Calculated properties

We ran harmonic transition-state theory on optB88-vdW//rev-vdW-DF2 on the reaction Cu(cod)* → Cu* + cod* on Al/Cu-terminated θ-CuAl2(101) (cod: 1,5-cyclooctadiene) (remark: the same calculation in rev-vdW-DF2 missed its lab check on barriers; the saddle has no imaginary mode on a rigid slab; an earlier saddle may be higher) and found that its log10(k_1/s⁻¹), forward step, T = 200 °C is 11.9, its log10(k_1/s⁻¹), forward step, T = 300 °C is 12.0, its log10(k_1/s⁻¹), forward step, T = 400 °C is 12.1 and its lg(k_rev/s⁻¹) at 300 °C, site-normalised, unit coverages is 11.4.
When a nearest-neighbor Ta_Hf–Hᵢ pair in HfZrO₄ [Pc] (net spin 0 μB at charge +2 and 1 μB at charge +1) is calculated with DD-r²SCAN (remark: one charge is never the lowest (negative U); the pair isn't bound at some charges; such barriers missed their lab check, and real ones can be far lower), the Marcus barrier for electron capture in charge state +2 is 0.09 eV.
We ran r²SCAN ΔSCF on r²SCAN+rVV10 geometries on an F atom (in C4F5; bonded to C, and to Hf of the surface) of reacted hexafluorobutadiene (split into C4F5 (on Hf and O) and F (on Hf)) on pristine monoclinic HfO₂(1̄11) (coverage 0.76 per nm²) (remark: not checked against measurements; other products may be lower) and found that its F 1s core-level shift vs. gas-phase C₄F₆ (F bonded to C, F–C bond length 1.35 Å) is -0.76 eV, its initial-state part of the F 1s shift (relative to F bonded to C in gaseous C4F6, F-C 1.35 Å) is 0.98 eV and its final-state (screening) part of the F 1s shift (relative to F bonded to C in gaseous C4F6, F-C 1.35 Å) is -1.74 eV.
We ran DD-r²SCAN + one-dimensional multiphonon theory with HSE06 coupling on a nearest-neighbor B_Si–O_N pair in beta-Si₃N₄ [P6₃/m] (on the N site with 3 Si neighbours at a mean 1.74 Å, net spin 1 μB at charge -1 and 0 μB at charge -2, in a metastable form at charge -1) (remark: one charge is never the lowest (negative U); the pair isn't bound at some charges; from an extrapolated curve; other routes probably dominate; such values missed their lab check badly, and real capture can be far faster) and found that its direct nonradiative multiphonon hole capture cross section at room temperature, initial charge state -2 is 2e-23 cm².
We ran PBEsol on the band of the Mo-O stretch of O bonded to two Ga and Mo (mixed with the Ga-O stretch of O bonded to two Ga and Mo; skeletal bend at Ga bonded to five O; one mode per cell) at the reacting site after the step MoO2Cl2 → MoO2Cl* + Cl* on pristine β-Ga₂O₃(010) (1.4 nm² cell) (remark: not checked against measurements; other bonds also changed, which the equation doesn't show; the product may have lower forms) and found that its IR intensity per cell from the dynamic dipole normal to the surface is 18 km/mol.
When the gas-phase DEA channel SiCl₂(py) + e⁻ → Cl⁻ + SiCl(py) (py: pyridine) is calculated with CCSD(T)//ωB97X-D3(BJ) (remark: not checked against measurements), the 0 K thermochemical threshold energy is 0.59 eV.
When a nearest-neighbor Ga_Zr–Si_Zr pair in monoclinic ZrO₂ [P2₁/c] (charge 0, spin 1/2, about C1 symmetry, nucleus: Zr with 7 O at 2.04 to 2.36 Å, 2.16 Å from the atom with the most spin) is calculated with PBEsol on HSE06 geometries (remark: a lower, rearranged state exists), the ⁹¹Zr quadrupole coupling constant C_Q is 27.9 MHz and the spin density integrated over the atom's Voronoi cell is -0.003 electrons.
When F on O's site next to interstitial H in alpha-quartz SiO2 [P3221] (net spin 1 μB at charge +1 and 0 μB at charge 0) is calculated with r2SCAN (remark: one charge is never the lowest (negative U); one vibration describes it poorly; from an extrapolated curve; such barriers missed their lab check, and real ones can be far lower), the Marcus barrier for electron capture in charge state +1 is 0.93 eV, the hole capture barrier E_b (classical, CCD, initial charge state q = 0) is 0.48 eV and the Marcus barrier for hole capture in charge state 0 is 0.52 eV.
We ran ωB97M-V//ωB97X-D3(BJ) on gaseous ScH(iPr)2 (name: hydridodiisopropylscandium) and found that its cation relaxation energy (E_relaxed − E_neutral geometry) is -0.68 eV.
We ran rev-vdW-DF2 on the band of the in-plane vibration of H bonded to three Ru (the lower in wavenumber of 2 such; 2 modes per cell) at the reacting site after the step H2 → H* + H* (H2 dissociates at a bond to H) on Ru(0001), with a quarter layer of O in hcp hollows (2×2) (1.0 nm² cell) (remark: such values missed their lab check in r2SCAN+rVV10; the product may have lower forms) and found that its intensity-weighted band center in the harmonic approximation is 703 cm⁻¹.
When the reaction of adsorbed NH₃ with adsorbed Cl to form adsorbed NH₂ and adsorbed HCl on the Al-terminated (101̄1) facet of Ni₂Al₃ is calculated with harmonic transition-state theory on r²SCAN+rVV10//rev-vdW-DF2 (remark: the same calculation in rev-vdW-DF2 missed its lab check on barriers), the lg(k_rev/s⁻¹) at 300 °C, site-normalised, unit coverages is 8.9.
When Sr,Ta-codoped polar orthorhombic ZrO₂ (Pca2₁) with 6.25% Sr and 12.5% Ta on the cation sites (stress-free, one quasi-random Zr26Ta4Sr2O64 cell) is calculated with r2SCAN (remark: not checked against measurements), the B_VRH is 177 GPa and the Hill shear modulus, G_H is 89 GPa.
We ran r²SCAN ΔSCF on Y on La's site next to interstitial H in hexagonal La2O3 [P-3m1] (charge -1, atom: O with 1 Y at 2.35 Å and 3 La at 2.35 to 2.39 Å, 2.4 Å from the defect) (remark: such values missed their lab check) and found that its ΔE_B(O 1s) relative to the same site in the perfect lattice is -0.13 eV, its O 1s binding energy minus its site-averaged value in the defect-free lattice is 0.00 eV, its initial-state contribution to the O 1s core-level shift relative to the same site in the perfect crystal is -0.19 eV and its core-hole screening component of the oxygen 1s XPS chemical shift vs. the same crystallographic site in the defect-free crystal is 0.06 eV.
When Na on an interstitial site at the Frank sessile partial dislocation of interstitial type in cubic Si [Fd3̄m] (Burgers vector 1/3⟨111⟩, line along ⟨110⟩, fault plane (111), core structure: 5/7 ring, with every atom fourfold, one defect per 15.4 Å of line) is calculated with r2SCAN (remark: this method missed its lab check), the dislocation binding energy of the defect with charge +1, positive if attractive is 1.10 eV.
When Pt/Ag(111) (single adatom, 3% biaxial compression) is calculated with r²SCAN+rVV10, the minimum adatom–Ag distance at the TS of the lowest-barrier hop is 2.59 angstrom, the saddle-point height over the outermost atom of the clean surface, lowest-energy hopping path is 1.97 angstrom, the QTAIM (Bader) charge at the saddle point of the lowest-barrier hop is -0.42 e and the unsigned Hirshfeld spin moment of the adatom in the transition state for the easiest hop is 0.00 μB.
We ran HSE06 on a nearest-neighbor Ca_Al–Li_Al pair in AlN (charge -2, spin 1/2, about Cs symmetry, nucleus: Al with 4 N at 1.86 to 1.90 Å, 4.5 Å from the atom with the most spin, mean of 2 alike) (remark: the isotropic part lacks core polarization) and found that its ²⁷Al Fermi contact coupling A_iso is 3.05 MHz and its axial part b of the aluminum-27 hyperfine interaction (A∥ = A_iso + 2b) is 1.06 MHz.
When an In atom (bonded to 6 O at 2.12 to 2.29 Å) in In-Zn-O in the amorphous phase (In:Zn at. ratio 5:1) (defect-free, quenched sample 4) is calculated with r²SCAN with semicore states (remark: such values missed their lab check, which had only other elements; a learned potential made the glass), the C_Q(¹¹⁵In) is 173 MHz.
When Ir(CH₂CHCH₂)(CO)₃ on the (100) surface of iridium is calculated with rev-vdW-DF2 (remark: this method missed its lab check on binding energies), the harmonic-oscillator adsorption free energy at 10 Pa, 200 °C is -3.56 eV, the harmonic-oscillator adsorption free energy at 10 Pa, 300 °C is -3.23 eV and the harmonic-oscillator adsorption free energy at 10 Pa, 400 °C is -2.91 eV.
We ran r2SCAN on an O atom (bonded to 1 In and 2 Ga; 3.69 Å from the defect) at an O vacancy (charge 0; the missing O was bonded to 2 In and 1 Ga; nearest metals Ga at 1.6 Å, In at 2.0 Å, In at 2.6 Å, In at 3.1 Å and In at 3.4 Å) in amorphous In-Ga oxide (In:Ga = 2:1) (remark: such values missed their lab check; a learned potential made the glass) and found that its ¹⁷O C_Q is -3.67 MHz and its quadrupolar asymmetry is 0.54.
When the reaction HCl(g) → HCl(surface, split or whole) on GaN(101̄0) carrying 6.1 × 10¹⁴ HCl cm⁻² on a termination of one OH per top Ga and one H per top N (0.99 nm² cell) is calculated with rev-vdW-DF2//r²SCAN+rVV10 (remark: not checked against measurements; a rebuilt layer, which a real surface needn't reach), the average reaction energy from zero to this coverage is -1.00 eV and the interval-averaged reaction energy (coverage from 4.1/nm² to the current coverage) is -0.84 eV.
When interstitial Au in 3C-SiC [F-43m] (with the pure elements as reservoirs) is calculated with HSE06 (remark: a lower state may be missing; the guest may have taken a host atom's site; not checked against measurements), the formation energy at the VBM for charge state +2 is 7.59 eV.
When TS(Pt(CH₃)₂(CO)₂ + Si₂H₆ → Pt(SiH₃)(CH₃)(CO)₂ + SiH₃CH₃, gas-phase silylation) (singlet path, step 2 of 2) is calculated with ωB97X-D3(BJ), the silicon–carbon distance for the bond that the reaction forms is 2.14 angstrom and the silicon-carbon bond order from Mayer analysis for the bond that the reaction forms is 0.79.
When C on O's site with added H near the interface of amorphous SiO2 on amorphous InGaZnO4 (model 2) (3.4 Å into the amorphous InGaZnO4 from interface 2) is calculated with r2SCAN (remark: one site in one model; a metastable level in HSE06; the glass itself may hold the carrier; includes a wider rearrangement of the stack; the same calculation in HSE06 missed its lab check), the E_t − E_v (+2/+1), a-InGaZnO₄ is 1.21 eV.
We ran r²SCAN+rVV10 on the band of the skeletal bend at Si bonded to three C and three Mo (mixed with the Mo-C stretch of CH3 bonded to Mo and Si; symmetric Mo-Si stretch of Si bonded to three C and three Mo; one mode per cell) at the reacting site after the step SiMe3(NMe2) → SiMe3* + NMe2* on clean (110) surface of molybdenum (1.1 nm² cell) (remark: such values missed their lab check in r2SCAN+rVV10; the product may have lower forms) and found that its harmonic wavenumber is 334 cm⁻¹ and its ω_harm (D in place of H) is 294 cm⁻¹.